Calculated properties

[PBE0-D3(BJ)//ωB97X-D3(BJ)] Ir(NO)⁻ + CO channel of dissociative attachment to Ir(CO)(NO) in the gas phase (remark: not checked against measurements): thermochemical threshold energy at 0 K = 1.25 eV
[r2SCAN-D4//ωB97X-D3(BJ)] LuF + F channel of gas-phase LuF2 dissociation (remark: not checked against measurements): bond dissociation energy at 0 K = 6.19 eV
[transition-state theory on optB88-vdW//r2SCAN+rVV10] OH-terminated a-WO3 (4.1 OH/nm²) as a model for tungsten native oxide, reaction SiMe2(NMe2)2 → SiMe2(NMe2)* + NMe2* (SiMe2(NMe2)2 = bis(dimethylamino)dimethylsilane), 1.46 nm² supercell, gas pressure 10 Pa (remark: r2SCAN+rVV10 missed its lab check on sticking probabilities; one patch of a glass that a learned potential made; the product can fall back, so it assumes a further step that takes 1 s; with estimated vibrations): log10 of the net rate per site in s⁻¹, ignoring competing reactions (150 °C) = 2.7, log10 of the net rate per site in s⁻¹, ignoring competing reactions (250 °C) = -0.8, log10 of the net rate per site in s⁻¹, ignoring competing reactions (350 °C) = -3.3, log10 of the net rate per site in s⁻¹, ignoring competing reactions (450 °C) = -5.2
[r2SCAN+rVV10] Co-doped, O-deficient tetragonal ZrO2 (P42/nmc) with Co on 6.25% of cation sites and compensating vacancies on 3.12% of O sites, unstressed, disorder represented by a single Zr30Co2O62 quasirandom cell (remark: this method missed its lab check): energy relative to the polar Pca21 phase = -17.3 meV per formula unit
[DD-RSH-CAM] 2H-MoS2 (P63/mmc, #194), La(Mo) center (remark: the carriers may be the host's own; not converged with the cell's size; less sure for a partly filled d or f shell; this method missed its lab check): transition level above valence band (0/-1) = 0.33 eV, transition level below conduction band (0/-1) = 1.14 eV, transition level above valence band (-1/-2) = 0.69 eV, transition level below conduction band (-1/-2) = 0.78 eV
[DFT-r2SCAN] Zn-doped Σ5 (001) twist grain boundary in bcc Mo, solute concentration at the boundary of 1 atom/0.99 nm² (remark: not checked against measurements): free-surface segregation energy from a substitutional site in bulk Mo (negative if bound) (solute left where the cleavage finds it) = -1.58 eV
[HISS] one extra H2O molecule (intact or dissociated into two OH groups) in amorphous In-Ga-Zn-O (In:Ga:Zn = 3:1:2), Fermi level at the conduction band minimum, against water vapour (remark: a learned potential made the glass; not checked against measurements, and a related check on crystals missed; without dispersion): standard deviation over sites beside voids of the formation energy (charge 0, as two hydroxyls) = 0.58 eV, standard deviation over sites beside voids of the formation energy (charge 0, as a whole molecule) = 0.22 eV
[r2SCAN ΔSCF on r2SCAN+rVV10 geometries] β-Si3N4(0001) with 6.0 NH2 and 6.0 NH per nm², O atom (bonded to C and Al; accepting 2 H bonds from N) of intact adsorbed AlMe2(OiPr), coverage 0.67 per nm² (remark: not checked against measurements): core-level O 1s binding-energy shift (relative to O bonded to C and Al in gaseous AlMe2(OiPr)) = -2.16 eV, initial-state part of the O 1s shift (relative to O bonded to C and Al in gaseous AlMe2(OiPr)) = -1.14 eV, final-state (screening) part of the O 1s shift (relative to O bonded to C and Al in gaseous AlMe2(OiPr)) = -1.02 eV
[DFT-HSE06] In dangling bond (back-bonded to two P and one O) near the Al2O3/In-terminated InP(001) interface, in InP, 0.3 Å from the lower cation-terminated InP(001)/Al2O3 interface (no. 2) (remark: one site in one model; this method missed its lab check): isotropic In-115 hyperfine coupling of the atom with the most spin (charge state 0) = 6077.3 MHz
[LAK + Boltzmann transport with a constant mean free path] tetragonal Hf3Ir5B2 (P4/mbm, #127), cell and coordinates from the r²SCAN meta-GGA (remark: the same calculation in r2SCAN missed its lab check; so anisotropic that a polycrystal's value can lie far from the mean; numerically unsure, as it hardly conducts in one direction): apparent carrier density from the size of the mean Hall coefficient at 295 K = 0.123 ×10²² cm⁻³
[DFT-r2SCAN] cubic PtAl2 (Fm-3m, #225), (100) cleavage, fluorite structure, cleaved between atomic planes 1.47 Å apart, one face Pt-terminated and the other Al-terminated: rigid separation energy (at a rigid opening of 1.05 Å) = 1.911 J/m², rigid separation energy (at a rigid opening of 1.4 Å) = 2.549 J/m², rigid separation energy (at a rigid opening of 1.9 Å) = 3.175 J/m², rigid separation energy (at a rigid opening of 2.6 Å) = 3.631 J/m², rigid separation energy (at a rigid opening of 3.6 Å) = 3.861 J/m², rigid separation energy (rigidly separated, far apart) = 3.930 J/m²
[DFT-r2SCAN] amorphous InGaZnO4 quenched at 3 K/ps, O atom (bonded to 1 In and 3 Zn; 3.90 Å from the defect) at an O vacancy holding one H (charge +1; as H on metal; the missing O was bonded to 3 In and 1 Zn; nearest metals In at 2.1 Å, In at 2.1 Å, In at 2.5 Å, Zn at 2.7 Å and Ga at 3.1 Å) (remark: such values missed their lab check; a learned potential made the glass): quadrupole coupling C_Q of ¹⁷O = -1.90 MHz, field-gradient asymmetry η = 0.39
[DFT-r2SCAN] H_i defect in amorphous In-Ga-Zn oxide, cation ratio In:Ga:Zn = 3:2:1, simulation cell of 174 atoms, sample ID 6, Fermi level at the conduction band bottom, energies vs. ½H2 (remark: a learned potential made the glass; not checked against measurements; the trap may ionise in a larger cell): formation energy at the most stable site (charge -1, as a hydroxyl beside two trapped electrons) = 0.35 eV
[optB88-vdW//r2SCAN+rVV10] clean Cu(111) surface, reaction Hf(NMe2)4 → C8H23HfN4* + H* (by C-H scission; Hf(NMe2)4 = tetrakis(dimethylamido)hafnium) at a full inhibitor layer of methanesulfonic acid (bound by MeSO3H → CH3SO3* + ½ H2; 5.4 per nm²), slab cell with a surface area of 1.48 nm² (remark: not checked against measurements; includes a rearrangement of the surface; the inhibitors move aside, over an unknown barrier; the reference layer relaxed to a lower form): reaction energy (from the separated reactants to the adsorbed products) = -1.63 eV
[DFT-r2SCAN] cubic C (Fd-3m, #227), Zn(C) center, most stable configuration of each charge state: relaxation volume (charge -1, Fermi level at the valence band top) = 10.3 Å³, relaxation volume (charge -1, Fermi level at the conduction band bottom) = 9.4 Å³, slope of the formation energy with tensile biaxial strain in the (001) plane (charge -1, Fermi level at the valence band top) = -516 meV/%, slope of the formation energy with tensile strain under uniaxial stress along [110] (charge -1, Fermi level at the valence band top, minimum over orientations) = -294 meV/%, slope of the formation energy with tensile strain under uniaxial stress along [110] (charge -1, Fermi level at the valence band top, maximum over orientations) = -215 meV/%
[optB88-vdW//rev-vdW-DF2] SiCl3CH2CHCH2 adsorbed on the Co/Si termination of CoSi2(110) (remark: the same calculation in rev-vdW-DF2 missed its lab check on binding energies): harmonic free energy of adsorption at 10 Pa (200 °C) = 0.03 eV, harmonic free energy of adsorption at 10 Pa (300 °C) = 0.34 eV, harmonic free energy of adsorption at 10 Pa (400 °C) = 0.65 eV
[rev-vdW-DF2] otherwise H-covered Ge(001)-2×1, with its top layer of Si, band of the wag of SiH2 bonded to two Ge (mixed with the bend of SiH bonded to Cl and two Ge; one mode per cell) at the reacting site before the step Cl* + H* → HCl(g) (with both atoms from the first of two neighbouring top atoms that aren't dimerised (SiH-Cl and SiH-H); each site atom also has an outer H), 2.6 nm² cell (remark: not checked against measurements): infrared intensity (per cell, field normal to the surface) = 0.0 km/mol
[r2SCAN+rVV10] GaN (wurtzite), B content 4.17% of cation sites, (0001) thin film, -2% epitaxial strain, one Ga46B2N48 SQS supercell, lowest unconstrained path found for ferroelectric switching of 48 f.u. (remark: not checked against measurements): switching barrier = 126.1 meV per formula unit
[ωB97M-V/C-PCM//B3LYP-D4] Si-O bond-breaking step in the hydrolysis of Ga silicate by liquid water (cluster model Si(OH)3-OGa(OH)2(H2O)), 3 additional explicit water molecules, pure water, associative mechanism (remark: this method missed its lab check; includes the metal's uptake of water; the metal may hold too few waters; forms with a further bridge, which can be much lower, were left out): Gibbs energy of the reactant complex relative to the separated reactants (25 °C) = -16.3 kJ/mol, Gibbs energy of the first transition state relative to the separated reactants (Si-O forms, 25 °C) = 46.3 kJ/mol, Gibbs energy of the first intermediate relative to the separated reactants (adduct, 25 °C) = 44.3 kJ/mol, Gibbs energy of the second transition state relative to the separated reactants (H transfer, 25 °C) = 62.0 kJ/mol, Gibbs energy of the second intermediate relative to the separated reactants (adduct, 25 °C) = 36.3 kJ/mol, Gibbs energy of the third transition state relative to the separated reactants (Si-O breaks, 25 °C) = 45.3 kJ/mol
[ωB97X-D3(BJ)] gaseous Hf(SH)2, name: bis(sulfanyl)hafnium: zero-point energy = 0.449 eV, lowest harmonic wavenumber = 70 cm-1, highest harmonic wavenumber = 2548 cm-1
[harmonic transition-state theory on RPBE//rev-vdW-DF2] elementary step H2O(ads) + F(ads) → HF(ads) + OH(ads) on θ-CuAl2(001) with Al termination (remark: a lower minimum lies just before the saddle): log10 of the forward rate constant in s⁻¹ (200 °C, per site at unit coverages) = 6.0, log10 of the forward rate constant in s⁻¹ (300 °C, per site at unit coverages) = 7.3, log10 of the forward rate constant in s⁻¹ (400 °C, per site at unit coverages) = 8.3
[RPBE//rev-vdW-DF2] PH(a) → H(a) + P(a) dissociation step on the Co(0001) facet (remark: the path may rise further; only an estimate, as no saddle converged): activation barrier from the adsorbed reactant = 0.14 eV
[r2SCAN+rVV10] amorphous HfO2 surface with an OH density of 6.7 nm⁻², full inhibitor layer of butanethiol (bound by BuSH + OH* → C4H9S* + H2O), 3.3 molecules per nm² in a 1.19 nm² surface cell (remark: one patch of a glass that a learned potential made): mean length of the S-Hf bonds to the surface = 2.65 Å, mean Bader charge of a molecule's largest adsorbed fragment = -0.60 e, change in the cell's dipole moment from the uninhibited surface (positive if its positive end points outward) = -0.24 e Å
[r2SCAN+rVV10] clean amorphous Al2O3 surface, ligand transfer O* + NbF5 → O-NbF4* + F*, which hands F to a top Al atom (originally bonded to 3 O), A = 1.11 nm² per surface cell (remark: one patch of a glass that a learned potential made): length of the new F-Al bond in the product = 1.66 Å, length of the new Nb-O bond in the product = 1.89 Å